GaInO3 in R3c | LDA | lowest zone-center optical phonon frequency (negative if imaginary): 139.1 cm^-1
Cl6Cs2InLi in P4/mmm, +0.8% biaxial strain parallel to (001) | PBEsol | lattice parameter along the a axis: 5.182 Å | c lattice constant: 10.48 Å | theoretical density: 3.543 g/cm^3 | average distance from each atom to its closest neighbor: 2.700 Å | shortest In–neighbor distance in the first coordination shell: 2.398 Å | distance from indium to the furthest atom in its first coordination sphere: 2.591 Å